First-principles data

The reaction O-H* + O-GaEt2* → (O)2GaEt* + C2H6 (later ligand exchange; following O-H* + GaEt3 → O-GaEt2* + C2H6; the grafted Ga is bonded to one O and one OH of the surface) on hydroxylated α-Al₂O₃(0001) surface (15.3 bridging OH nm⁻²) (1.37 nm² cell) was studied in HSE06-D3(BJ)//r²SCAN+rVV10 (remark: r2SCAN+rVV10 missed its lab check on barriers), where its activation barrier equals 1.10 eV and its reverse barrier (from the adsorbed products) equals 1.67 eV.

the aqueous cleavage of the Si-N bond of Si(OH)3-NHBH2 (a cluster model of SiBN) by HF (3 further explicit waters, etchant at 1 mol/L, associative path) was studied in r²SCAN-D4/SMD//B3LYP-D4 (remark: this method missed its lab check), where its Gibbs energy of the reactant complex relative to the separated reactants (25 °C) equals 11.9 kJ/mol, its Gibbs energy of the first transition state relative to the separated reactants (Si-F forms and H transfer, 25 °C) equals 53.3 kJ/mol, its Gibbs energy of the intermediate relative to the separated reactants (adduct, 25 °C) equals 29.1 kJ/mol, its Gibbs energy of the second transition state relative to the separated reactants (Si-N breaks and H transfer, 25 °C) equals 60.4 kJ/mol and its Gibbs energy of the product complex relative to the separated reactants (25 °C) equals -49.3 kJ/mol.

the gas-phase dissociative electron attachment e⁻ + HOBr → BrO + H⁻ was studied in B2GP-PLYP-D3(BJ)//ωB97X-D3(BJ) (remark: not checked against measurements), where its thermochemical threshold energy at 0 K equals 3.58 eV.

Cleavage along a (101̄0) plane decorated with H interstitials in hexagonal Si₃N₄ (P6₃/m) (β-Si3N4-type structure, 4.53 H per nm² or 1 per primitive cell of the plane, neutral cell, cut between atomic planes 1.24 Å apart, with Si outermost on both sides) was studied in r²SCAN+rVV10 on r²SCAN geometries (remark: not checked against measurements), where its change in the rigid work of separation per H atom (from the pure crystal's) equals -2.03 eV, its peak traction (in rigid separation, estimated at r2SCAN's peak opening) equals 51.8 GPa and its relative change in the peak traction (from the pure crystal's, estimated at r2SCAN's peak opening) equals -9.9 %.

Within LAK on r²SCAN geometries, a Zn atom (bonded to 4 O; 3.17 Å from the defect) at an O vacancy (charge +2; the missing O was bonded to 2 In and 1 Ga; nearest metals In at 2.2 Å, Ga at 2.5 Å, Zn at 3.2 Å, Zn at 3.3 Å and In at 3.3 Å) in amorphous In-Ga-Zn oxide (In:Ga:Zn = 5:1:6) (remark: such values missed their lab check; a learned potential made the glass; includes a lasting rearrangement of the glass) is found to have a quadrupole coupling C_Q of ⁶⁷Zn of 26.8 MHz.

SiH₃SiH₂SiH₂* → SiH₂SiH₂* + SiH₃* on Si-terminated C54-TiSi₂(111) was studied in r²SCAN+rVV10//rev-vdW-DF2 (remark: not checked against measurements), where its reaction energy (each species adsorbed separately) equals -0.12 eV.

A defect pair of hydrogen in an interstitial position and hydrogen in an interstitial position in AlN (charge -1, spin 1/2, about C3v symmetry, nucleus: Al with 4 N at 1.87 to 1.90 Å and 1 H at 2.00 Å, 2.0 Å from the atom with the most spin, mean of 3 alike) was studied in PBEsol on HSE06 geometries (remark: this charge is never the stable one; the isotropic part lacks core polarization), where its isotropic ²⁷Al hyperfine coupling a equals -1.53 MHz and its axial ²⁷Al hyperfine coupling b (A∥ = a + 2b) equals 1.30 MHz.

Within r²SCAN on r²SCAN+rVV10 geometries, an N atom (in C8H19HfN2; bonded to 2 C and Hf) of the adsorbed product of the step O-Hf(NEt2)3* → O-Hf(NEt2)(NEtCHMe)* + HNEt2 (earlier: Hf(NEt2)4 binds at O-H and loses NEt2 as HNEt2) on (101) surface of α-cristobalite SiO₂ with a single-silanol density of 4.9 nm⁻² (coverage 0.61 per nm²) (remark: the product may have lower forms) is found to have a Bader charge of N (ground state) of -1.29 e, a Bader charge of N (with the core hole, counting its charge) of -1.18 e and an adsorbate's gain of Bader electrons with the core hole (which overstates the charge transfer) of 0.15.